Calculated properties

Q: What does rev-vdW-DF2 give for a two-dimensional (2D) nanosheet of TaS2 (two layers, turned 180°, S over Ta)?
A: The electronic DOS in a window of about ±0.2 eV centered on the Fermi energy is 0.797 states/eV per atom and the interlayer binding energy of the bilayer is 0.361 J/m2.

Q: What does PET-MAD-S 1.6 (machine-learned potential) give for PtGeSe (P2_13, no. 198)?
A: The enthalpy of formation is -0.61 eV atom⁻¹.

Q: What does PBEsol+SOC give for RbNdS2 (R-3m, no. 166)?
A: The maximum local spin moment is 2.854 Bohr magnetons and the largest absolute orbital contribution to an atom's magnetic moment is 1.807 Bohr magnetons.

Task: estimate the PET-OMat-S (machine-learned potential) result for GdInAl2 (P4/mmm, no. 123).
Answer: cell volume per atom 21.7 Å^3/atom

Task: estimate the PBEsol result for CaCe3Se2S2 (Cmmm, no. 65) (1 + 1 superlattice).
Answer: electronic DOS in a window of about ±0.4 eV centered on the Fermi energy 2.968 states/eV per atom, spin polarization near EF 57.86 % and maximum local spin moment 0.832 Bohr magnetons

Task: estimate the PBEsol result for BaSrMg6Ag4 (Pmma) (2 + 2 superlattice).
Answer: cell volume per atom 24.0 Å^3/atom

Task: estimate the BLYP result for Ca2LuGeN (P4/mmm, no. 123).
Answer: electronic DOS in a window of about ±0.4 eV centered on the Fermi energy 0.091 states/eV per atom

Task: estimate the optB88-vdW result for ZrCrV4C2 (Amm2, no. 38) (1 + 1 superlattice).
Answer: electronic DOS in a window of about ±0.4 eV centered on the Fermi energy 0.768 states/eV per atom